r²SCAN+rVV10 gives an O dangling bond (backed by two Hf) with Cl in place of the O near the interface of amorphous HfO2 on monolayer MoS2 (1.2 Å into the amorphous HfO2 from interface 1) (remark: one site in one model; shallow levels aren't counted) a stable charge state across the band gap of monolayer MoS₂ of 0.00 e.

HISS gives an O dangling bond (backed by one Si) with added H near the interface of amorphous SiO2 on monolayer MoS2 (2.4 Å into the amorphous SiO2 from interface 2) (remark: one site in one model; shallow levels aren't counted; a lower structure may be missing) a stable charge state across the band gap of monolayer MoS₂ of 0.00 e.